First-principles data

Q: What does r²SCAN give for YNiB4 in I4/mmm?
A: The ρ is 5.28 g/cm^3, the formation energy with respect to competing phases is -32 meV per atom, the crystal binding energy relative to isolated atoms is 6.22 eV atom⁻¹ and the N(EF) is 0.28 per eV per atom.

Q: What does r2SCAN+rVV10 give for LiAcBi in P4/nmm?
A: The ρ is 8.28 g/cm^3, the formation energy with respect to competing phases is 36 meV per atom, the crystal binding energy relative to isolated atoms is 3.55 eV atom⁻¹ and the N(EF) is 0.19 per eV per atom.

Q: What does r2SCAN+rVV10 give for SmBiO4 in C2/c?
A: The ρ is 8.54 g/cm^3 and the formation energy with respect to competing phases is -17 meV per atom.

Q: What does r²SCAN give for LaNi2As2 in I4/mmm?
A: The ρ is 7.79 g/cm^3, the formation energy with respect to competing phases is 41 meV per atom, the crystal binding energy relative to isolated atoms is 4.68 eV atom⁻¹ and the N(EF) is 0.49 per eV per atom.